Computed values

NbTaCo6 (space group P4/mmm); rSCAN; density of states within about 0.4 eV of the Fermi energy: 0.859 states/eV per atom
HfWO5 (space group Pm), N substituting for O (site 4 of 5), 10% N; GGA-PBEsol (remark: doubtful); density of states within about 0.4 eV of the Fermi energy: 0.208 states/eV per atom
NbSSe, Te replacing Se in a sheet, site fraction 1/12; GFN1-xTB (tight binding) (remark: doubtful: the average over energy may be far from the value at the Fermi level itself, and can even change the other way); density of states within about 0.4 eV of the Fermi energy: 0.977 states/eV per atom
Ni3N (space group P6322), neutral N interstitial, 24-atom cell; GGA-PBE; density of states within about 0.4 eV of the Fermi energy: 0.619 states/eV per atom
CdO (cadmium oxide) (space group P4_2/mmc, no. 131); GGA-PBE; density of states within about 0.4 eV of the Fermi energy: 0.110 states/eV per atom
PdFe (space group R-3m, no. 166), Mn replacing Fe, with 25% manganese; GGA-PBEsol; density of states within about 0.4 eV of the Fermi energy: 1.008 states/eV per atom; spin polarisation of the electronic states near the Fermi level: -53.28 %; net spin magnetic moment per cell: 13.48 μ_B; max. atomic spin moment ms: 3.393 μ_B
Fe2Ni (space group I4/mmm, no. 139), Pt replacing Fe, -2% (001) epitaxial strain, dopant fraction 1/18; GGA-PBE; density of states within about 0.4 eV of the Fermi energy: 0.856 states/eV per atom; spin polarisation of the electronic states near the Fermi level: -19.62 %; net spin magnetic moment per cell: 47.73 μ_B; max. atomic spin moment ms: 2.509 μ_B
ZrTiSi2 (space group Pmc2_1, no. 26), Hf replacing Zr, with 25% hafnium; GGA-PBEsol; density of states within about 0.4 eV of the Fermi energy: 0.367 states/eV per atom